First-principles data

formula, symmetry, method, lowest zone-centre optic mode frequency (negative when imaginary) [cm^-1]
Ta2NbWC4, R3m, GGA-PBEsol, 75.84
BaRhPdBi2, "P2_1/m, No. 11", SevenNet-0 (machine-learned potential), 27.78
Ir2CoZn, "R3m, No. 160", MACE-MPA-0 (machine-learned potential), 64.21
Y2ZrCo2, "Immm, No. 71", PET-OMat-S (machine-learned potential), 105.5
Mg4Rh5Ge, "P4/mmm, No. 123", PET-OMAD-S (machine-learned potential), 61.87
TaW2Mo4, "Cm, No. 8", PET-OMAD-S (machine-learned potential), 108.9
CaMgIn, "P4/nmm, No. 129", GGA-PBEsol, 70.90
Mg3La4Ge, "P4/mmm, No. 123", PET-MAD-S 1.6 (machine-learned potential), 36.28
Zr5C2N3, "I4/mmm, No. 139", MACE-MPA-0 (machine-learned potential), 111.0
VPd2Au, "R3m, No. 160", MACE-MPA-0 (machine-learned potential), 37.78
Y3NiCu2Al3, P-62m, GGA-PBEsol, 116.3
MgCdZnS3, P63mc, GGA-PBEsol, 27.21
FeRhPd, "P4/nmm, No. 129", PET-OMat-S (machine-learned potential), 99.77
CoTeBr, "Pmmn, No. 59", rVV10, 63.06
Fr2TlAlF6, "Fm-3m, No. 225", PET-MAD-S 1.6 (machine-learned potential), 48.63
AuAgCuIn, P3m1, GGA-PBEsol, 56.77
MgNb2Rh3, "P4/mmm, No. 123", GGA-PBEsol, 85.99
Au6Ag5Cu, "Immm, No. 71", EAM (force field), 54.90
Ca4Au5In, P4/mmm, GGA-PBEsol, 27.69
HfNiSi2, "P4/nmm, No. 129", PET-OMat-S (machine-learned potential), 104.4
TiV2C2, "R-3m, No. 166", GGA-PBEsol, 164.6
Ca3IrSn3, "C2/m, No. 12", GGA-PBEsol, 47.10
Sc2W2C3, "C2/m, No. 12", GGA-PBEsol, 113.0
TaMoSi, P-62m, GGA-PBEsol, 92.47
W4Mo4Cr, "Fmmm, No. 69", GGA-PBEsol, 127.1
Cd3ZnTe4, "Pmc2_1, No. 26", bond-order (force field), 34.22
Fe2CoNi3, P-3m1, EAM (force field), 61.25
NaLi2CrO4, "I-42m, No. 121", GGA-PBEsol, 127.2
Ca2Rh2Zn, "C2/c, No. 15", GGA-PBEsol, 59.31
ScRh4Ga3, "R-3m, No. 166", PET-OMat-S (machine-learned potential), 107.3
MgCu2SiSSe3, Cm, GGA-PBEsol, 57.46
VWSn, I4/mmm, GGA-PBEsol, 59.94